| compound | space group | system | theory | result |
|---|---|---|---|---|
| orthorhombic TbCoO3 | - | evaluated at temperature T = 300 K | r2SCAN+U | Λ_median of heat-carrying phonons 75 nm; thermal-conductivity-weighted median phonon group velocity 3.2 km/s; median τph (heat carriers) 21 ps |
| SrZnO2 | Pna21 | electrons | HSE06 with spin–orbit coupling | S at carrier concentration 1e+18 cm⁻³ and T = 900 K -507 μV K⁻¹; S at carrier concentration 1e+19 cm⁻³ and T = 900 K -312 μV K⁻¹; S at carrier concentration 1e+20 cm⁻³ and T = 900 K -135 μV K⁻¹ |